At the a collision-limit estimate on CCSD(T)//PBE0-D3(BJ) with Lindemann falloff level, the gas-phase reaction Al(CH3CH(CH2)CH3)2(CH3O) → Al(CH3CH(CH2)CH3)(CH3O) + CH3CH(CH2)CH3 (remark: not checked against measurements) shows a log10 of an upper bound on the rate constant in s⁻¹ (300 °C, in 100 Pa of N2) of -9.3.

According to r2SCAN+rVV10, the reaction Si-C + H2 → Si-H + H-C of one molecule with one Si-C bond in amorphous SiBCN with 8% H (modelled as Si28B24N54C8H10) (at one 1.77 Å bond picked for a low transition state and for a low product, with the attacked Si bonded to 2 N and 1 C, and the leaving C to 1 B and 2 Si at angles of 110° and 117° to the bond) (remark: this method missed its lab check on reaction energies; the glass is a bond-switching model; other bonds change too; this glass's gap and easiest reactions may be those of defects; the attacked bond doesn't fully break) has a reaction energy (from the free gas and the empty glass, negative if favourable) of -2.02 eV.

At the LC-ωPBE level, a Si dangling bond backed by two Si and one O near the SiO2/Si0.75Ge0.25(001) interface, with the Si0.75Ge0.25 strained to Si (0.7 Å into the Si0.75Ge0.25 from interface 2, total charge 0, reaction: Si• + H2O → Si-OH + H) (remark: one path at one site in one model; the released atom ends up bonded, not free; an end point may not be fully relaxed; more than one step, with one saddle converged; not checked against measurements) shows an energy of the transition state relative to the neutral dangling bond alone and H2O in the gas of 1.24 eV.

According to ωB97X-D3(BJ), the gas-phase addition Mo((CH3)3CN)2(N(CH3)2)2 + NH3 → Mo((CH3)3CNH)((CH3)3CN)(N(CH3)2)2(NH2) has a H-N distance (broken bond, in the product) of 3.79 Å, a H-N Mayer bond order (broken bond, in the product) of 0.00, a Mo-N distance (new bond in the product) of 1.97 Å, a Mo-N Mayer bond order (new bond in the product) of 1.17, a H-N distance (new bond in the product) of 1.01 Å and a H-N Mayer bond order (new bond in the product) of 0.93.

According to HSE06 on r2SCAN geometries, a Ga atom (bonded to 4 O; 3.73 Å from the defect) at an O vacancy holding one H (charge -1; as H on metal; the missing O was bonded to 1 In and 2 Zn; nearest metals Zn at 1.9 Å, Zn at 1.9 Å, In at 2.5 Å, Zn at 3.0 Å and Ga at 3.1 Å) in amorphous indium gallium zinc oxide with an atomic ratio of In:Ga:Zn = 1:1:4 (remark: such values missed their lab check; a learned potential made the glass; metals trap two of the electrons, and in HSE06 such forms are almost never as stable as charge +1; includes a lasting rearrangement of the glass) has a quadrupole coupling C_Q of ⁷¹Ga of -14.1 MHz.

At the r2SCAN ΔSCF on r2SCAN+rVV10 geometries level, a surface O atom (bonded to H and Si, and to Hf of the adsorbate; donating an H bond to O; level with the adsorbate-free surface's top heavy atom) beside the adsorbed product of the step O-Hf(NEtMe)3* + N2H4 → O-Hf(NEtMe)2(NHNH2)* + HNEtMe (earlier: Hf(NEtMe)4 binds at O-H and loses NEtMe as HNEtMe) on α-cristobalite SiO2(101) with 4.9 single silanols per nm² (coverage 0.61 per nm²) (remark: its lab check passed, but had no case like this; the product may have lower forms) shows a core-level O 1s binding energy (from the vacuum level of the adsorbate-free surface, calibrated to one measured line) of 538.52 eV, a core-level O 1s binding-energy shift (relative to the substrate's own line) of 0.55 eV, an initial-state part of the O 1s shift (relative to the substrate's own line) of 0.62 eV and a final-state (screening) part of the O 1s shift (relative to the substrate's own line) of -0.07 eV.

At the GGA-PBEsol level, a suspended (100)-oriented film, 0.78 nm in thickness, of platinum [Fm-3m] (conduction along [001] at 300 K, 4 atomic planes thick) (remark: not checked against measurements) shows a ballistic conductance per width of 15.4 G₀/nm, a ballistic conductance per cross-sectional area of 1.52 ×10¹⁵ S/m², a ratio to the bulk's ballistic conductance per area of 0.696 and a ratio to the bulk's conductivity (at the same constant relaxation time) of 0.516.

According to r2SCAN meta-GGA, Nb_{Hf} in monoclinic hafnium oxide [P21/c] (spin magnetic moments of 0 and 1 μB in charge states +1 and 0, respectively) (remark: such barriers missed their lab check, and real ones can be far lower) has a Marcus capture barrier (electron capture at charge +1) of 0.11 eV.

At the HSE06+rVV10 on r2SCAN+rVV10 geometries level, one Mn atom on free-standing graphene with a single C vacancy, at 4% biaxial tension (remark: not checked against measurements; leaving the opening costs more) shows a barrier to pass through the sheet from where it lands of 1.36 eV.

According to rev-vdW-DF2, the H-transfer step from adsorbed CH2COH to the Rh(111) surface, CH2COH* → CHCOH* + H* (remark: this method missed its lab check) has an activation barrier from the adsorbed reactant of 0.25 eV.

According to r2SCAN ΔSCF on r2SCAN+rVV10 geometries, a surface Al atom (bonded to 3 N and F; 1.8 Å below the adsorbate-free surface's top heavy atom) beside intact adsorbed HfCl4 on AlN(0001) slab with three F adatoms per four first-layer Al atoms (adsorbed at a surface density of 1.00 × 10¹⁴ per cm²) (remark: its lab check passed, but had no case like this; the slab has an unscreened polarization field; the slab's own field lowers the top's lines by roughly 0.55 eV against the substrate's; a bond of the surface opens) has a core-level Al 2p3/2 binding-energy shift (relative to the substrate's own line) of 0.84 eV and an initial-state part of the Al 2p3/2 shift (relative to the substrate's own line) of 0.56 eV.

At the r2SCAN+rVV10 level, one Mo atom on defective free-standing monolayer 1H-MoS2 (a single V_S in the upper face) under 4% biaxial tension (transition-state structure for through-plane migration across the sheet) (remark: the top is a crossing of two electronic states; a lower path may be missing) shows a height above the sheet's mid-plane of -1.10 Å, a Bader charge of Mo of 0.98 e, a Hirshfeld moment of Mo of 0.56 μB, a net spin moment of 2 μB, a shortest Mo-S distance of 2.30 Å and a shortest Mo-Mo distance of 2.37 Å.

According to scalar-relativistic r2SCAN, the Ba–Hf pair (neutral atoms, isolated) (lowest-energy state found, classical scattering from the repulsive branch, Ba incident on Hf at rest, as a function of laboratory energy) (remark: not checked against measurements) has a nuclear stopping cross section (at 177 eV) of 506 eV Å², a nuclear stopping cross section (at 531 eV) of 974 eV Å², a nuclear stopping cross section (at 1769 eV) of 1850 eV Å² and a nuclear stopping cross section (at 5308 eV) of 3120 eV Å².

At the PBE0-D3(BJ)//ωB97X-D3(BJ) level, the gas-phase dissociative ionization e⁻ + WO(OH) → WO + OH⁺ + 2 e⁻ (remark: not checked against measurements; a ground state's spin is unsure) shows a thermochemical threshold energy at 0 K of 17.95 eV.

At the RPBE//r2SCAN+rVV10 level, the reaction RuCpEt(CO)2 → Ru(C5H5)(CO)2* + Et* (RuCpEt(CO)2 = dicarbonyl(cyclopentadienyl)(ethyl)ruthenium) on Cu (111), bare (surface cell area 0.88 nm²) (remark: not checked against measurements) shows a reaction energy (from the separated reactants to the adsorbed products) of 0.95 eV.

At the transition-state theory with Eckart tunneling on PW6B95-D3(BJ)//ωB97X-D3(BJ) level, the gas-phase silylation MoO2Br2 + SiHCl3 → MoO2(SiCl3)Br + HBr (remark: not checked against measurements) shows a log10 of the rate constant in cm³ molecule⁻¹ s⁻¹ (100 °C, high-pressure limit) of -37.9, a log10 of the rate constant in cm³ molecule⁻¹ s⁻¹ (200 °C, high-pressure limit) of -33.0, a log10 of the rate constant in cm³ molecule⁻¹ s⁻¹ (300 °C, high-pressure limit) of -29.7 and a log10 of the rate constant in cm³ molecule⁻¹ s⁻¹ (400 °C, high-pressure limit) of -27.4.